At the LDA level, polar orthorhombic (Pca21) Hf0.25Zr0.75O2 with Sc on 12.5% of the cation sites and compensating vacancies on 3.12% of the O sites (stress-free, single Zr21Hf7Sc4O62 special quasirandom structure, collective polarization reversal through the nonpolar tetragonal intermediate) (remark: the same calculation in r2SCAN+rVV10 missed its lab check; probably an upper bound; real films switch at far lower fields) shows an ideal coercive field from the steepest point of the switching energy profile, forward of 8.4 MV/cm and a backward-switching intrinsic Ec, from the steepest gradient of the energy–polarization path of 7.4 MV/cm.
At the LDA level, polar orthorhombic (Pca21) HfO2 with Lu on 6.25% of the cation sites and compensating vacancies on 1.56% of the O sites ((001) thin film, in-plane biaxial strain -2%, one Hf30Lu2O63 quasirandom supercell, homogeneous ferroelectric switching along the polar/spacer layer-exchange path) (remark: the same calculation in r2SCAN+rVV10 missed its lab check; real films switch at far lower fields) shows an ideal coercive field from the steepest point of the switching energy profile, forward of 13.7 MV/cm and a backward-switching intrinsic Ec, from the steepest gradient of the energy–polarization path of 12.1 MV/cm.
According to r²SCAN, polar orthorhombic (Pca21) HfO2 with Y on 6.25% of the cation sites and compensating vacancies on 1.56% of the O sites ((111) film at +1% biaxial strain, one quasi-random Hf30Y2O63 cell, uniform polarization reversal through the tetragonal structure) (remark: the same calculation in r2SCAN+rVV10 missed its lab check; the tetragonal structure is distorted; real films switch at far lower fields) has an ideal coercive field from the steepest point of the switching energy profile, forward of 14.3 MV/cm and a backward-switching intrinsic Ec, from the steepest gradient of the energy–polarization path of 15.5 MV/cm.
According to PBEsol, wurtzite GaN with Ca on 16.7% of the cation sites and Hf on 16.7% of the cation sites ((0001) film at +2% biaxial strain, one quasi-random Ga32Ca8Hf8N48 cell, uniform polarization reversal through the layered hexagonal structure) (remark: the same calculation in r2SCAN+rVV10 missed its lab check; real films switch at far lower fields) has an ideal coercive field from the steepest point of the switching energy profile, forward of 19.8 MV/cm and a backward-switching intrinsic Ec, from the steepest gradient of the energy–polarization path of 19.9 MV/cm.
According to r²SCAN+rVV10, polar orthorhombic (Pca21) Hf0.25Zr0.75O2 with Ga on 6.25% of the cation sites and compensating vacancies on 1.56% of the O sites (stress-free, one quasi-random Zr23Hf7Ga2O63 cell, uniform polarization reversal with oxygen crossing the cation planes, through Pbcm) (remark: this method missed its lab check; real films switch at far lower fields) has an ideal coercive field from the steepest point of the switching energy profile, forward of 15.4 MV/cm and a backward-switching intrinsic Ec, from the steepest gradient of the energy–polarization path of 13.5 MV/cm.
At the r²SCAN level, polar orthorhombic (Pca21) HfO2 with Sc on 6.25% of the cation sites and compensating vacancies on 1.56% of the O sites ((111) film with εxx = εyy = +1% in the film plane, one Hf30Sc2O63 SQS supercell, all polar units switched together via the tetragonal phase) (remark: the same calculation in r2SCAN+rVV10 missed its lab check; the tetragonal structure is distorted; real films switch at far lower fields) shows an ideal coercive field from the steepest point of the switching energy profile, forward of 14.5 MV/cm and a backward-switching intrinsic Ec, from the steepest gradient of the energy–polarization path of 15.0 MV/cm.
At the r²SCAN+rVV10 level, Ca/W co-substituted Pca2₁ HfO2 (Ca on 6.25% of cation sites, W on 6.25% of cation sites) (zero stress, single Hf28Ca2W2O64 SQS, homogeneous polarization switching via Pbcm, O ions crossing the cation planes) (remark: this method missed its lab check; real films switch at far lower fields) shows an ideal coercive field from the steepest point of the switching energy profile, forward of 17.8 MV/cm and a backward-switching intrinsic Ec, from the steepest gradient of the energy–polarization path of 17.7 MV/cm.
According to r²SCAN+rVV10, Mg/Nb co-substituted Pca2₁ HfO2 (Mg on 6.25% of cation sites, Nb on 12.5% of cation sites) (zero stress, single Hf26Nb4Mg2O64 SQS, homogeneous polarization switching via Pbcm, O ions crossing the cation planes) (remark: this method missed its lab check; real films switch at far lower fields) has an ideal coercive field from the steepest point of the switching energy profile, forward of 16.6 MV/cm and a backward-switching intrinsic Ec, from the steepest gradient of the energy–polarization path of 17.7 MV/cm.
According to r²SCAN, O-deficient orthorhombic Pca2_1 Hf0.5Zr0.5O2 with uncompensated vacancies on 3.12% of the O sites ((111) film, +2% biaxial strain, Hf16Zr16O62 SQS cell, homogeneous polarization switching via Pbcm with O crossing the cation planes) (remark: the same calculation in r2SCAN+rVV10 missed its lab check; real films switch at far lower fields) has an ideal coercive field from the steepest point of the switching energy profile, forward of 16.2 MV/cm and a backward-switching intrinsic Ec, from the steepest gradient of the energy–polarization path of 16.4 MV/cm.
According to r²SCAN+rVV10, ZnO (wurtzite), Ca content 8.33% of cation sites (biaxially strained (0%) (0001) film, single Zn44Ca4O48 SQS, coherent polarization reversal through the layered hexagonal phase) (remark: this method missed its lab check; real films switch at far lower fields) has an ideal coercive field from the steepest point of the switching energy profile, forward of 26.1 MV/cm and a backward-switching intrinsic Ec, from the steepest gradient of the energy–polarization path of 26.1 MV/cm.
According to r²SCAN+rVV10, Ca-Sn co-doped wurtzite AlN with 4.17% Ca and 4.17% Sn on the cation sites (zero external stress, single Al44Ca2Sn2N48 SQS cell, concerted ferroelectric switching via layered hexagonal geometry) (remark: this method missed its lab check; real films switch at far lower fields) has an ideal coercive field from the steepest point of the switching energy profile, forward of 30.2 MV/cm and a backward-switching intrinsic Ec, from the steepest gradient of the energy–polarization path of 30.6 MV/cm.
According to LDA, Mg-Hf co-doped wurtzite GaN with 8.33% Mg and 8.33% Hf on the cation sites (biaxially strained (+2%) (0001) film, single Ga40Mg4Hf4N48 SQS, coherent polarization reversal through the layered hexagonal phase) (remark: the same calculation in r2SCAN+rVV10 missed its lab check; real films switch at far lower fields) has an ideal coercive field from the steepest point of the switching energy profile, forward of 28.2 MV/cm and a backward-switching intrinsic Ec, from the steepest gradient of the energy–polarization path of 27.9 MV/cm.
According to PBEsol, Li-Ti co-doped wurtzite GaN with 4.17% Li and 8.33% Ti on the cation sites (zero external stress, single Ga42Ti4Li2N48 SQS cell, concerted ferroelectric switching via layered hexagonal geometry) (remark: the same calculation in r2SCAN+rVV10 missed its lab check; real films switch at far lower fields) has an ideal coercive field from the steepest point of the switching energy profile, forward of 32.9 MV/cm and a backward-switching intrinsic Ec, from the steepest gradient of the energy–polarization path of 32.3 MV/cm.
At the LDA level, polar orthorhombic (Pca21) Hf0.5Zr0.5O2 with Ba on 3.12% of the cation sites and compensating vacancies on 1.56% of the O sites ((001) film, -1% biaxial strain, Zr16Hf15BaO63 SQS cell, homogeneous polarization switching via Pbcm with O crossing the cation planes) (remark: the same calculation in r2SCAN+rVV10 missed its lab check; real films switch at far lower fields) shows an ideal coercive field from the steepest point of the switching energy profile, forward of 19.0 MV/cm and a backward-switching intrinsic Ec, from the steepest gradient of the energy–polarization path of 21.3 MV/cm.
According to r²SCAN, polar orthorhombic (Pca21) HfO2 with Be on 3.12% of the cation sites and compensating vacancies on 1.56% of the O sites ((111) film at -2% biaxial strain, one quasi-random Hf31BeO63 cell, uniform polarization reversal with oxygen crossing the cation planes, through Pbcm) (remark: the same calculation in r2SCAN+rVV10 missed its lab check; real films switch at far lower fields) has an ideal coercive field from the steepest point of the switching energy profile, forward of 23.9 MV/cm and a backward-switching intrinsic Ec, from the steepest gradient of the energy–polarization path of 18.2 MV/cm.
At the LDA level, Ba/Nb co-substituted Pca2₁ HfO2 (Ba on 6.25% of cation sites, Nb on 12.5% of cation sites) (all stresses relaxed to zero, one SQS model Hf26Nb4Ba2O64, homogeneous (not domain-wall) switching with polar and spacer layers swapped) (remark: the same calculation in r2SCAN+rVV10 missed its lab check; real films switch at far lower fields) shows an ideal coercive field from the steepest point of the switching energy profile, forward of 16.1 MV/cm and a backward-switching intrinsic Ec, from the steepest gradient of the energy–polarization path of 17.4 MV/cm.
At the r²SCAN+rVV10 level, Ga/P co-substituted Pca2₁ Hf0.5Zr0.5O2 (Ga on 3.12% of cation sites, P on 3.12% of cation sites) (stress-free, single Hf15Zr15GaPO64 special quasirandom structure, collective polarization reversal through the nonpolar tetragonal intermediate) (remark: this method missed its lab check; the tetragonal structure is distorted; real films switch at far lower fields) shows an ideal coercive field from the steepest point of the switching energy profile, forward of 25.5 MV/cm and a backward-switching intrinsic Ec, from the steepest gradient of the energy–polarization path of 47.1 MV/cm.
According to PBEsol, Mg/W co-substituted Pca2₁ HfO2 (Mg on 3.12% of cation sites, W on 3.12% of cation sites) (zero stress, single Hf30MgWO64 SQS, homogeneous polarization switching via Pbcm, O ions crossing the cation planes) (remark: the same calculation in r2SCAN+rVV10 missed its lab check; real films switch at far lower fields) has an ideal coercive field from the steepest point of the switching energy profile, forward of 19.2 MV/cm and a backward-switching intrinsic Ec, from the steepest gradient of the energy–polarization path of 20.4 MV/cm.
At the PBEsol level, polar orthorhombic (Pca21) Hf0.5Zr0.5O2 with Sr on 3.12% of the cation sites and compensating vacancies on 1.56% of the O sites ((001) film at 0% biaxial strain, one quasi-random Zr16Hf15SrO63 cell, uniform polarization reversal with the polar and spacer layers swapping roles) (remark: the same calculation in r2SCAN+rVV10 missed its lab check; real films switch at far lower fields) shows an ideal coercive field from the steepest point of the switching energy profile, forward of 11.4 MV/cm and a backward-switching intrinsic Ec, from the steepest gradient of the energy–polarization path of 9.5 MV/cm.
According to LDA, Y/V co-substituted Pca2₁ HfO2 (Y on 6.25% of cation sites, V on 6.25% of cation sites) (all stresses relaxed to zero, one SQS model Hf28Y2V2O64, homogeneous (not domain-wall) switching with polar and spacer layers swapped) (remark: the same calculation in r2SCAN+rVV10 missed its lab check; another path to the same state is lower; real films switch at far lower fields) has an ideal coercive field from the steepest point of the switching energy profile, forward of 15.3 MV/cm and a backward-switching intrinsic Ec, from the steepest gradient of the energy–polarization path of 14.4 MV/cm.
At the r²SCAN+rVV10 level, Si/Sn co-substituted Pca2₁ ZrO2 (Si on 3.12% of cation sites, Sn on 3.12% of cation sites) (stress-free, single Zr30SiSnO64 special quasirandom structure, collective polarization reversal through the nonpolar tetragonal intermediate) (remark: this method missed its lab check; the path passes a structure below both polar states; real films switch at far lower fields) shows an ideal coercive field from the steepest point of the switching energy profile, forward of 8.0 MV/cm and a backward-switching intrinsic Ec, from the steepest gradient of the energy–polarization path of 6.5 MV/cm.
At the PBEsol level, Sn-substituted Pca2₁ ZrO2, 6.25% of cation sites ((111) thin film, in-plane biaxial strain -2%, one Zr30Sn2O64 quasirandom supercell, homogeneous ferroelectric switching along the polar/spacer layer-exchange path) (remark: the same calculation in r2SCAN+rVV10 missed its lab check; real films switch at far lower fields) shows an ideal coercive field from the steepest point of the switching energy profile, forward of 8.3 MV/cm and a backward-switching intrinsic Ec, from the steepest gradient of the energy–polarization path of 8.3 MV/cm.
At the LDA level, ZnO (wurtzite), Be content 8.33% of cation sites (biaxially strained (0%) (0001) film, single Zn44Be4O48 SQS, coherent polarization reversal through the layered hexagonal phase) (remark: the same calculation in r2SCAN+rVV10 missed its lab check; real films switch at far lower fields) shows an ideal coercive field from the steepest point of the switching energy profile, forward of 33.0 MV/cm and a backward-switching intrinsic Ec, from the steepest gradient of the energy–polarization path of 33.2 MV/cm.
According to r²SCAN+rVV10, Be-Si co-doped wurtzite AlN with 16.7% Be and 16.7% Si on the cation sites (zero external stress, single Al32Be8Si8N48 SQS cell, concerted ferroelectric switching via layered hexagonal geometry) (remark: this method missed its lab check; real films switch at far lower fields) has an ideal coercive field from the steepest point of the switching energy profile, forward of 35.5 MV/cm and a backward-switching intrinsic Ec, from the steepest gradient of the energy–polarization path of 35.8 MV/cm.